First-principles data

r²SCAN+rVV10 predicts that the etch step (*O)3Si(NH2) + HF(g) → (*O)3SiF + NH3(g) (HF replacing NH2, with a neighbouring group of the surface as the proton's relay) on α-cristobalite SiO₂(101) with 4.9 NH₂ per 100 Å² (1.63 nm² surface cell) (remark: the surface is metastable, as it has a lower form) has a calculated pre-reaction bandgap of the thin slab with surface states of 5.43 eV and a calculated electronic gap of the thin product slab (surface states included, no gas-phase products present) of 5.25 eV.
HSE06-D3(BJ)//r²SCAN+rVV10 gives the etch step *Al + *OH + HBr(g) → *Al-Br + H2O(g) (HBr turning OH into H2O; once the site has reacted with 1 HBr) on bare amorphous Al2O3 (at a site with one Al that starts bonded to O at 1.78, O at 1.78, O at 1.86, O at 1.89 and O at 1.90 Å, 1.11 nm² cell) (remark: one patch of a glass that a learned potential made) a calculated pre-reaction bandgap of the thin slab with surface states of 4.83 eV, a position of the slab's highest filled level prior to reaction, with the vacuum level set to zero of -7.75 eV, a vacuum-aligned LUMO level of the starting slab of -2.92 eV, a calculated thin-slab band gap including surface states at the transition state of 4.85 eV, a calculated electronic gap of the thin product slab (surface states included, no gas-phase products present) of 4.85 eV and a highest occupied energy level of the slab relative to vacuum after the reaction step and removal of any gaseous product of -7.92 eV.
r²SCAN+rVV10 predicts that the etch step (*Si)2(*SiH)SiH + F2(g) → (*Si)(*SiH)SiHF + *SiF (F2 breaking the Si-Si back bond; doped with As; As in place of a subsurface Si, two bonds from the site) on H/Si(100)-(2×1) with H-Si-Si-H dimers (1.18 nm² surface cell) (remark: for very heavy doping, and the dopant's effect is uncertain by about 0.1 eV; its k-points omit Γ, so the gap may be too wide) has a calculated electronic gap of the thin product slab (surface states included, no gas-phase products present) of 0.11 eV.
HSE06-D3(BJ)//r²SCAN+rVV10 predicts that the reaction N-H* + N-Zr(NMe2)3* → (N)2Zr(NMe2)2* + HNMe2 (later ligand exchange; following N-H* + Zr(NMe2)4 → N-Zr(NMe2)3* + HNMe2; the grafted Zr is bonded to one NH and one NH2 of the surface) on β-Si₃N₄(0001) with NH₂ at 6.0 × 10¹⁴ cm⁻² and NH at 6.0 × 10¹⁴ cm⁻² (1.50 nm² supercell) has a calculated pre-reaction bandgap of the thin slab with surface states included of 3.81 eV, an ε_HOMO of the starting slab relative to the vacuum level of -4.88 eV, an E_LUMO − E_vac of the slab before reaction of -1.06 eV and a calculated band gap of the thin slab at the transition state (surface states included) of 4.03 eV.